Calculated properties

Compound	Space group	System	Functional	Remark	Result	experiment
AuAsTe	C2/m, no. 12	(0 0 1) facet, 11.8-Å-thick slab	HSE06	doubtful: it includes the strain energy of another functional's geometry	surface energy γ 0.23 J m⁻²	-
HfW3C4	C2/m, no. 12	-	MACE-MPA-0 (machine-learned potential)	-	lowest zone-centre optic mode frequency (negative when imaginary) -25.45 cm⁻¹	-
NbTa8	I4/mmm	-	SevenNet-l3i5 (machine-learned potential)	-	formation energy from the elements 0.00 eV atom⁻¹	-
Mg2NiGa3	Cmcm, no. 63	(0 1 0) facet, 8.5-Å-thick slab	PBEsol	-	surface energy γ 1.20 J m⁻²	-
TiRh2	-	thin film exposing the (010) face, ~8 Å thick, outermost Rh replaced by Co	PBEsol	-	average distance from each atom to its closest neighbor 2.368 angstrom; thickness excluding van der Waals radii 6.102 angstrom; nearest-neighbor distance between a substituted site and the rest of the film 2.262 angstrom	-
LaCoPb2Si	Fmm2, no. 42	-	HSE06	-	volume 22.5 A^3/atom	-
Ta2RuFe3	P63/mmc, no. 194	neutral Ta antisite on the Ru site, 36 atoms per supercell	r2SCAN+rVV10	-	average DOS within approximately ±0.4 eV of the Fermi level 0.930 states/eV per atom; spin polarization near the Fermi level 3.19 %; maximum atom-resolved spin moment 2.522 μ_B	-
hexagonal zirconium(II) oxide	-	(10-11) facet, 7.8-Å-thick slab	HSE12	-	calculated band gap 0.00 eV	-
ordered In0.6Al0.4As0.2Sb0.8	C2, no. 5	neutral vacancy on the In sublattice (next to 4 Sb), 30 atoms per supercell	r2SCAN	-	average nearest-neighbor outward relaxation at the defect site -0.370 angstrom; largest displacement magnitude among host-lattice atoms 0.470 angstrom	-
WVS2Se2	Pm, no. 6	-	PBEsol	-	average DOS within approximately ±0.4 eV of the Fermi level 0.297 states/eV per atom; spin polarization near the Fermi level -20.42 %; maximum atom-resolved spin moment 0.915 μ_B	-
Ti3AuAl2	P4/mmm, no. 123	neutral H interstitial defect, 24 atoms per supercell	rSCAN	-	average DOS within approximately ±0.4 eV of the Fermi level 0.798 states/eV per atom	-
La2FeSnO6	R-3, no. 148	Zr atom occupying a La lattice site, 1 in every 6 substituted	r2SCAN+rVV10	not the ground state	calculated largest gap near E_F 0.592 eV; calculated E_gap (HOMO-LUMO) 0.041 eV	-
Ir2CoGe4	C2/m	(110) surface, 9.8 Å film	LDA	doubtful: it includes the strain energy of another functional's geometry	surface energy γ 1.82 J m⁻²	-
ScAu3	Pmmn, no. 59	(1 0 0) facet, 9.6-Å-thick slab	HSE03	-	calculated band gap 0.00 eV	-
Cd2Hg2ZnTe5	I-4m2	-	HSE06	-	unit-cell edge length a 4.577 angstrom; lattice parameter c 32.48 angstrom; ρ 6.488 g/cm³; average distance from each atom to its closest neighbor 2.793 angstrom; shortest interatomic distance 2.703 angstrom	-
MnFe2Co2	Fmmm, no. 69	(0 0 1) facet, 9.9-Å-thick slab	r2SCAN	-	surface energy γ 2.35 J m⁻²	-
SrAu2AgZn2	P-3m1, no. 164	(11-20) facet, 4.5-Å-thick slab	r2SCAN	doubtful	workfunction 3.80 eV	-
Bi2Te3	Pnma	sheet, 2 layers	LDA	-	VBM depth below vacuum 5.25 eV	Bi2Te3 (R-3m): ionisation energy 5.3 eV (photoemission threshold)
ZrNiIr	Imma	-	PET-OMat-S (machine-learned potential)	-	θ_D^el 353.9 K	-
VCr4Al	P4/mmm, no. 123	-	PBEsol	-	bulk elastic modulus 186 GPa	-
K2CdGeSe4	I-42m, no. 121	-	LDA	-	calculated band gap 1.75 eV	-
CuPdCo8Ni	Cm, no. 8	-	PET-OMat-S (machine-learned potential)	-	bulk elastic modulus 179 GPa	-
Mg5CuZn4	P4/mmm, no. 123	neutral Zn antisite on the Mg site (site 3 of 3), 40-atom supercell, elemental reference states	MACE-MPA-0 (machine-learned potential)	-	E_form -0.08 eV	-
SrMgAg	-	thin film exposing the (100) face, about 8 Å thick, orientation given in the ordered crystal's axes, with platinum in place of the outermost silver	MGGAC	-	workfunction 3.43 eV	-
Ba4Ga	I4/m, no. 87	(0 0 1) facet, 12.5-Å-thick slab	SCAN+rVV10	-	workfunction 2.52 eV	-
L12 Ni3Fe	Pm-3m, no. 221	Mg atom occupying a Ni lattice site, 1 in every 24 substituted	r2SCAN	-	average DOS within approximately ±0.4 eV of the Fermi level 0.621 states/eV per atom; spin polarization near the Fermi level -61.09 %; maximum atom-resolved spin moment 3.133 μ_B	-
La4Te7	Cmm2	I substituting for Te (5-fold site), 1 in 21	HISS	-	average DOS within approximately ±0.4 eV of the Fermi level 0.137 states/eV per atom	-
Rh3PtGa2	P2/m, no. 10	-	PBEsol+DMFT	-	maximum dynamically screened moment of a d shell in the paramagnetic state 0.080 μ_B; largest instantaneous d-shell magnetic moment 1.227 μ_B	-
ordered In0.5Ga0.5S	I4/mcm, no. 140	Hg atom occupying a Ga lattice site, 1 in every 8 substituted	PBEsol	-	substitutional energy 1.87 eV	-
RhCu7	Fm-3m, no. 225	neutral H interstitial defect, 32 atoms per supercell	r2SCAN	-	largest displacement magnitude among host-lattice atoms 0.053 angstrom	-
Ga3As2Sb	R3	-	mBJ	-	calculated largest gap near E_F 0.565 eV; calculated E_gap (HOMO-LUMO) 0.565 eV	-
Pd3PtGe2	C2/c, no. 15	(0 0 1) facet, 3.8-Å-thick slab	BLYP	-	calculated band gap 0.00 eV	-